| Crystal | System | Method | Remark | Result |
|---|---|---|---|---|
| protonolysis reaction SiF₄(g) + CH₃C(O)OH(g) → SiF₃OC(CH₃)(O)(g) + HF(g) | - | ωB97M-V//ωB97X-D3(BJ) | - | Eckart tunneling correction factor for the highest transition state at 100 °C 1; Eckart tunneling correction factor for the highest transition state at 200 °C 1; Eckart tunneling correction factor for the highest transition state at 300 °C 1; Eckart tunneling correction factor for the highest transition state at 400 °C 1 |
| gallium nitride (GaN) | Fe incorporated on the Ga sublattice next to a F interstitial defect, total magnetic moment 3 μB for q = +1 and 4 μB for q = 0, metastable configuration at q = +1 | DD-r2SCAN | the same atoms are lower as another defect; the pair isn't bound at some charges; from an extrapolated curve; such values missed their lab check | reorganization energy in charge state +1, from the optimized geometry of charge state 0 0.34 eV; dimensionless Huang–Rhys coupling constant S for the defect relaxing in charge state +1 from its charge 0 geometry 8.7 |